DFT results

- loss of one H atom from adsorbed HfHCl to the Hf/N-terminated HfN(100) surface, leaving HfCl* and H*: rev-vdW-DF2 d(Hf–H) at the transition state for the bond being cleaved 3.35 Å, ν‡ (magnitude of the imaginary frequency, fixed slab) 343 cm⁻¹, Bader charge on the adsorbate in the transition state (net) -0.55 e, ΔE_ZPE‡ for the forward reaction -0.07 eV